Computed values

compound	symmetry	system	method	remark	result
ordered PtCd0.5Zn0.5	P4/mmm, tetragonal	-	r2SCAN with spin–orbit coupling	not checked against measurements	resistivity–mean free path product for transport along a, constant-λ approximation 13.3 ×10⁻¹⁶ Ω m²; ρ₀λ product along c (constant mean free path approximation) 10.2 ×10⁻¹⁶ Ω m²; ρλ averaged over directions at constant λ 12.1 ×10⁻¹⁶ Ω m²
hydroxyl-covered (0001) face of alpha-Al2O3 bearing 15.3 bridged OH groups per square nanometre	-	surface O atom (bonded to H and 2 Al, and to Hf of the adsorbate; donating 2 H bonds to O; level with the adsorbate-free surface's top heavy atom) beside the adsorbed product of the step O-H* + O-Hf(OH)3* → (O)2Hf(OH)2* + H2O (earlier: HfCl4 binds at O-H and loses Cl as HCl, then H2O replaces the grafted group's Cl with OH, releasing HCl (three times)), adsorbed at a surface density of 0.73 × 10¹⁴ per cm²	PBEsol ΔSCF on r2SCAN+rVV10 geometries	its lab check passed, but had no case like this; the product may have lower forms	E_B(O 1s) (adsorbate-free surface E_vac = 0, calibrated to one experimental line) 535.83 eV; E_B(O 1s) − E_B(substrate O 1s) 1.49 eV
the gas-phase reaction Ti(CH3CH(CH3)O)4 → Ti(CH3CH(CH3)O)3(CH3) + CH3CHO	-	-	optB88-vdW//PBE0-D3(BJ)	not checked against measurements	ΔH_r(T = 298 K) 186.8 kJ mol⁻¹
gaseous CF2CCH	-	-	ωB97M-V//ωB97X-D3(BJ)	not checked against measurements	adiabatic ionization potential 8.14 eV
gaseous TaF4(NH3)	-	name: amminetetrafluorotantalum	ωB97M-V//ωB97X-D3(BJ)	not checked against measurements	adiabatic electron affinity for forming the anion as weakly bound fragments 1.18 eV
amorphous Ga2O3	-	Ga atom (bonded to 4 O and 1 H; to 4 O without the defect; 1.75 Å from the defect) at interstitial H (charge -1; as H on metal; nearest metals Ga at 1.7 Å, Ga at 1.8 Å, Ga at 2.6 Å, Ga at 3.2 Å and Ga at 3.4 Å)	r2SCAN	such values missed their lab check; a learned potential made the glass; usually not the lowest form at this charge	⁷¹Ga quadrupolar coupling constant C_Q 14.2 MHz; η_Q 0.27
amorphous In-Ga-Zn-O (In:Ga:Zn = 10:1:1)	-	O atom (bonded to 2 In, 1 Ga and 1 Zn; 2.84 Å from the defect) at an O vacancy holding two H (charge 0; as two H on metals; the missing O was bonded to 2 In, 1 Ga and 1 Zn; nearest metals Ga at 2.2 Å, Zn at 2.2 Å, In at 2.2 Å, In at 2.3 Å and In at 3.6 Å)	r2SCAN	not checked against measurements; a learned potential made the glass; with the core hole its sign may differ	initial-state chemical shift of the O 1s binding energy from its mean in the defect-free film 0.18 eV; defect-induced initial-state shift in the O 1s binding energy of the same atom 0.07 eV
Mo(cyclo[CCHCHCHCHCH]) adsorbed on Mo/N-terminated β-Mo2N(001)	-	-	rev-vdW-DF2	-	shortest bond from adsorbate Mo to surface Mo 2.47 Å; shortest interfacial C–Mo bond, adsorbate C to surface Mo 2.17 Å; largest Mo-C bond length inside the adsorbate 2.39 Å; longest intra-adsorbate C-C bond length 1.45 Å
gas-phase dissociative electron attachment e⁻ + Ti(C5Me5)(OMe)2 → Ti(OMe)2⁻ + C5Me5	-	-	r2SCAN-D4//ωB97X-D3(BJ)	not checked against measurements	thermochemical reaction threshold ΔE(0 K) 3.45 eV
clean tungsten (110) surface	-	reaction [C7H7N]H* + Hf(NMe2)4 → [C7H7N]Hf(NMe2)3* + HNMe2 (Hf(NMe2)4 = tetrakis(dimethylamido)hafnium) at a full inhibitor layer of p-toluidine (bound by toluidine → C7H8N* + ½ H2; 2.0 per nm²), surface cell area 1.48 nm², p = 10 Pa	transition-state theory on optB88-vdW//r2SCAN+rVV10	not checked against measurements; with estimated vibrations	base-10 logarithm of the per-site net rate in s⁻¹ at 150 °C, assuming no competing reactions -0.8; base-10 logarithm of the per-site net rate in s⁻¹ at 250 °C, assuming no competing reactions -1.9; base-10 logarithm of the per-site net rate in s⁻¹ at 350 °C, assuming no competing reactions -2.7
N2H4/m-HfO2(-111) (clean surface)	-	molecular adsorption, coverage 0.76 nm⁻²	RPBE-D3//r2SCAN+rVV10	-	adsorption energy E_ads (negative = exothermic) -1.71 eV
Si0.5Ge0.5(100) with Si–OH and Ge–H on every dimer, alternating between the two sides of the row	-	etch step (*Ge)(*GeH)(*Si)Si(OH) + H2O(g) + H2O(g) → (*GeH)(*Si)Si(OH)2 + *GeH + H2O(g) (H2O breaking the Si-Ge back bond, with a second H2O as the proton's relay), Si site with initial bond lengths Si–O 1.66 Å, Si–Si 2.36 Å, Si–Ge 2.39 and 2.47 Å, cleavage of the 2.39 Å bond, 1.22 nm² surface cell	r2SCAN+rVV10	one random arrangement of the alloy	change in the slab's outward dipole per simulation cell on going from the unreacted surface to the saddle point 0.19 e Å; Hirshfeld charge at the saddle point on the Ge atom taking part in the reaction -0.07 e; Hirshfeld charge at the saddle point on the Si atom taking part in the reaction 0.29 e; outward surface dipole change per cell from before to after the step, with any gas-phase product removed -0.01 e Å